Calculated properties

At the SevenNet-0 (machine-learned potential) level, the Ti-Mn-Fe compound TiMnFe$_4$ in F$\bar{4}$3m, #216 shows a frequency of the lowest Γ-point optical mode (negative values denote imaginary frequencies) of 97.63 cm^-1.
At the GGA-PBEsol level, the silver indium gallium oxide Ag$_2$InGaO$_4$ in P$\bar{3}$m1, #164 shows a frequency of the lowest Γ-point optical mode (negative values denote imaginary frequencies) of 28.27 cm^-1.
At the PET-OMat-S (machine-learned potential) level, the Mn-Co-Pb compound Mn$_2$CoPb$_3$ in Cmmm, #65 shows a frequency of the lowest Γ-point optical mode (negative values denote imaginary frequencies) of 19.50 cm^-1.
According to GGA-PBEsol, Bi$_4$Sb$_3$Se in Pm, #6 has a frequency of the lowest Γ-point optical mode (negative values denote imaginary frequencies) of 23.43 cm^-1.
According to HSE06 hybrid DFT, Ni3CuAl2 in P3m1 has a frequency of the lowest Γ-point optical mode (negative values denote imaginary frequencies) of 75.63 cm^-1.
At the MACE-MPA-0 (machine-learned potential) level, MgMn2SiO6 in R3 (remark: not the ground state) shows a frequency of the lowest Γ-point optical mode (negative values denote imaginary frequencies) of 170.4 cm^-1.
At the PET-OMat-S (machine-learned potential) level, Mg2Cd2ZnTe5 in Imm2 shows a frequency of the lowest Γ-point optical mode (negative values denote imaginary frequencies) of 29.22 cm^-1.
At the N12 level, KIn3P2Te2 in P-4m2 shows a frequency of the lowest Γ-point optical mode (negative values denote imaginary frequencies) of 18.34 cm^-1.